Calculations on the gas-phase reaction CH3CH2CHCH2 → CH3CHCHCH2 + H with a collision-limit estimate on r²SCAN-D4//PBE0-D3(BJ) with Lindemann falloff (remark: not checked against measurements) yield an upper bound on the rate constant as log10(k/s⁻¹), 300 °C, 100 Pa N2 of -12.2.
Calculations on the gas-phase reaction MeCpH → cyclo[C(CH2)CH2CHCHCH] + H (MeCpH: 1-methylcyclopentadiene) with a collision-limit estimate on PBE0-D3(BJ) with Lindemann falloff (remark: not checked against measurements) yield an upper bound on the rate constant as log10(k/s⁻¹), 300 °C, 100 Pa N2 of -13.0.